Crystal; System; Theory; Remark; Result
V-doped 4H-SiC (P6₃mc, 1.56% of Si sites substituted, 7.6×10²⁰ cm⁻³); r2SCAN cell dimensions of the dopant-free crystal, periodic neutral dopants, k site 4-fold coordinated by C, local point group m, spin-orbit effects excluded; LAK on r2SCAN geometries; "not checked against measurements; another form is close in energy, and other methods may prefer it"; "calculated centre of gravity of the minority-spin impurity band in the band gap above the top of the valence band 2.71 eV; calculated lower edge of the spin-down (minority) in-gap impurity band relative to E_V 2.67 eV; calculated upper edge of the minority-spin impurity band in the gap, measured from the valence band maximum 2.75 eV; band filling of the minority-spin impurity states in the gap 0.0 %; percentage vanadium character of the dopant-induced in-gap band in the minority spin channel 85 %; contribution of the atoms neighboring V to the minority-spin in-gap impurity band 2 %"
GaAlAs2 (P-4m2) with C on 12.5% of the Ga sites (1.4×10²¹ cm⁻³); ordered alloy, periodic array of neutral dopants, at the undoped r2SCAN lattice, no spin-orbit coupling; TASK on r2SCAN geometries; "not checked against measurements; its carriers are neither clearly free nor bound"; "calculated centre of gravity of the minority-spin impurity band in the band gap above the top of the valence band 1.56 eV; calculated lower edge of the spin-down (minority) in-gap impurity band relative to E_V 0.95 eV; calculated upper edge of the minority-spin impurity band in the gap, measured from the valence band maximum 1.73 eV; band filling of the minority-spin impurity states in the gap 14 %; percentage carbon character of the dopant-induced in-gap band in the minority spin channel 22 %; contribution of the atoms neighboring C to the minority-spin in-gap impurity band 38 %"